First-principles data

r²SCAN run on Pd-Cu-Au compound Pd2Cu2Au7 in Immm finished: Pd 4d projected DOS at the Fermi level (states/eV per Pd atom) = 0.35, Cu 3d projected DOS at the Fermi level (states/eV per Cu atom) = 0.11, Au 5d projected DOS at the Fermi level (states/eV per Au atom) = 0.091
r²SCAN run on Y-Ag-In compound Y4Ag3In2 in C2/m finished: Y 4d projected DOS at the Fermi level (states/eV per Y atom) = 1.04, Ag 4d projected DOS at the Fermi level (states/eV per Ag atom) = 0.044, In 5s projected DOS at the Fermi level (states/eV per In atom) = 0.030, In 5p projected DOS at the Fermi level (states/eV per In atom) = 0.21
r²SCAN run on YbBeH4 (ytterbium beryllium hydride) in C2/c finished: Yb 5d projected DOS at the Fermi level (states/eV per Yb atom) = 0.021, Yb 4f projected DOS at the Fermi level (states/eV per Yb atom) = 0.55, H 1s projected DOS at the Fermi level (states/eV per H atom) = 0.003
r²SCAN run on Ti3S (titanium sulfide) in I-4 finished: Ti 3d projected DOS at the Fermi level (states/eV per Ti atom) = 0.97, S 3p projected DOS at the Fermi level (states/eV per S atom) = 0.060